Computed values

* Co (cobalt) [Fm-3m, #225], open step edge parallel to [11-2] between (111) terraces, unreconstructed, one layer high, from the vicinal (354) surface with terraces 9.8 Å wide: DFT (PBEsol) decrease in step formation energy per step period upon structural relaxation 65 meV, additional missing neighbours per period along the step compared with the terraces (within 2.94 Å) 4, step-edge repeat length 4.24 Å, ledge height 2.00 Å